Computed values

1. bixbyite In<sub>2</sub>O<sub>3</sub>, Si<sub>In</sub>–Zn<sub>In</sub> center, most stable configuration of each charge state: HSE06 (remark: not checked against measurements) ΔE<sub>f</sub> (q = 0) at a hydrostatic volume change ΔV/V<sub>0</sub> = -1.5% -190 meV, ΔE<sub>f</sub> (q = 0) at a hydrostatic volume change ΔV/V<sub>0</sub> = +1.5% 170 meV, change in defect formation energy at -2% biaxial strain in the (001) plane, most favorable orientation, charge state 0 -403 meV, change in defect formation energy at +2% biaxial strain in the (001) plane, most favorable orientation, charge state 0 48 meV, strain-induced shift in formation energy for the lowest-energy defect orientation, uniaxial stress along [110], -1% strain, q = 0 -76 meV, strain-induced shift in formation energy for the lowest-energy defect orientation, uniaxial stress along [110], +1% strain, q = 0 -6 meV
2. gaseous ScCl3(OMe2), name: trichloro(dimethyl ether)scandium: G0W0@ωB97X-D3(BJ)//ωB97X-D3(BJ) (remark: not checked against measurements) binding energy of occupied level 13, counted from the highest, with levels of like energy grouped 23.7 eV, binding energy of occupied level 14, counted from the highest, with levels of like energy grouped 23.8 eV, binding energy of occupied level 15, counted from the highest, with levels of like energy grouped 25.2 eV, binding energy of occupied level 16, counted from the highest, with levels of like energy grouped 34.1 eV, binding energy of occupied level 17, counted from the highest, with levels of like energy grouped 39.7 eV
3. β-Ga<sub>2</sub>O<sub>3</sub> in C2/m, monoclinic, Li<sub>Ga</sub>–Li<sub>i</sub> center, charge 0, spin 1/2, on the Ga site with 4 O at a mean 1.84 Å, about C1 symmetry, nucleus: O with 2 Ga at 1.88 to 2.00 Å and 1 Li at 1.90 Å, with the most spin: DD-PBE0 on HSE06 geometries (remark: a lower, rearranged state exists) a<sub>iso</sub>(¹⁷O) -68.0 MHz, ¹⁷O anisotropic hfi parameter (A∥ − a)/2 -125 MHz, ¹⁷O nuclear quadrupole coupling e²Qq/h -12.8 MHz, atomic spin population (Voronoi partitioning) 0.816 electrons
4. gas-phase abstraction Hf(N(CH3)2)3Cp + H → Hf(CH3NCH2)(N(CH3)2)2Cp + H2: PBE0-D3(BJ)//ωB97X-D3(BJ) (remark: the same calculation in ωB97M-V missed its lab check on activation energies) enthalpy of the doublet transition state relative to the separated reactants at 298 K -8.0 kJ/mol
5. elementary step CH<sub>3</sub>CH<sub>2</sub>I* → C<sub>2</sub>H<sub>5</sub>* + I* on O-covered Ru(0001) with 9.8 preadsorbed O atoms per nm², surface cell area 1.02 nm²: optB88-vdW//rev-vdW-DF2 (remark: the same calculation in rev-vdW-DF2 missed its lab check on clean surfaces' barriers; a structure isn't fully relaxed) energy barrier for the surface reaction from the adsorbed initial state 0.73 eV, coverage-induced shift of the transition-state energy from its clean-surface value, both relative to the gas phase 0.71 eV
6. amorphous In-Ga oxide (In:Ga = 1:5), O atom (bonded to 3 Ga; 1.72 Å from the defect) at an O vacancy (charge +2; the missing O was bonded to 3 Ga; nearest metals Ga at 1.9 Å, Ga at 1.9 Å, Ga at 2.0 Å, Ga at 3.5 Å and Ga at 3.6 Å): LAK on r²SCAN geometries (remark: such values missed their lab check; a learned potential made the glass) C_Q(¹⁷O) 4.62 MHz
7. m-HfO<sub>2</sub> (001) slab in vacuum (P21/c, 6 cation layers), 2×1 cell, bare, 2 Nd on Hf sites and 1 O vacancy per 53 Å² cell, dopants in the middle layers: r²SCAN+rVV10 (remark: not checked against measurements; the doped film is only metastable) mean change on doping in the bond vectors of cation layer 1, counted from the surface, mean of both faces 0.08 Å, mean change on doping in the bond vectors of cation layer 2, counted from the surface, mean of both faces 0.14 Å, mean change on doping in the bond vectors of cation layer 3, counted from the surface, mean of both faces 0.40 Å
8. a-Zr<sub>2</sub>Al<sub>2</sub>O<sub>7</sub>, one N2 molecule, at one cell's bottleneck, in a ring of 1 Al, 3 Zr and 4 O atoms, centred 1.84 Å from the nearest atom of the undisturbed glass, closest contact N to O 2.18 Å: rev-vdW-DF2 on r²SCAN+rVV10 geometries (remark: not checked against measurements; a learned potential made the glass; bonds of the glass change; for the intact gas, which may also react with the glass; the gas is partly an ion, which semilocal DFT favours; the barrier is only a lower bound for its path; a lower path may be missing) E<sub>a</sub> for permeation (highest transition state on the easiest route through the glass vs. the free gas) 4.83 eV, diffusion barrier (highest point on the lowest-barrier path through the glass, relative to the lowest-energy site) 3.69 eV
9. monoclinic HfO<sub>2</sub>, Al<sub>Hf</sub>–In<sub>Hf</sub> center, charge -2, atom: In with 7 O at 2.11 to 2.54 Å, part of the defect: r²SCAN ΔSCF (remark: such values missed their lab check, which had only other elements) In 3d core-level shift with respect to In_Hf in the -1 charge state -0.02 eV, initial-state term of ΔE<sub>B</sub>(In 3d) (reference: In on the Hf site, defect charge -1) -0.01 eV, core-hole screening contribution to the In 3d binding-energy shift with respect to substitutional In_Hf with charge -1 -0.01 eV
10. Nb<sub>2</sub>N in P-31m, trigonal, Au interstitial migration: r2SCAN Bader charge on Au at the saddle point -1.05 e, Au magnetic moment at the saddle point 0 μ_B, saddle-point relaxation volume 20.1 Å3, minimum Au-Nb distance at the transition state 2.35 Å, minimum Au-N distance at the transition state 2.76 Å
11. gas-phase reaction MoOCl<sub>4</sub> + CH<sub>3</sub>SH → MoO(CH<sub>3</sub>S)Cl<sub>3</sub> + HCl: PBE0-D3(BJ)//ωB97X-D3(BJ) (remark: the same calculation in ωB97M-V missed its lab check on activation energies) H(TS) − H(separated reactants) at 298 K on the singlet (S = 0) surface -2.6 kJ/mol
12. a Si vacancy near the interface of SiO2 on the polar faces of 4H-SiC (model 3), 0.6 Å into the 4H-SiC from interface 1, the Si face, (0001), of 4H-SiC against SiO2, at a site bonded to 3 C + 1 O: HSE06 (remark: one site in one model; the defect moves or rebonds away from this site; this method missed its lab check) isotropic part of the C-13 hyperfine tensor on the atom with the most spin, charge state 0 220.1 MHz